[GGA-PBEsol] Hf2TaNbC4 in R-3m: net magnetic moment μ = 0.00 Bohr magnetons per atom
[r²SCAN] Sc6Ba4O13 in Iba2, No. 45: mass density = 4.98 g/cm³, energy relative to competing phases = 58 meV per atom, E_coh = 6.50 eV per atom
[r²SCAN+rVV10] In2BaGeN4 in I-42m, No. 121: net magnetic moment μ = 0.00 Bohr magnetons per atom
[r²SCAN] TiZnSb2 in I-42d, (101) surface: E_ad (intact H2, r2SCAN) = -0.25 eV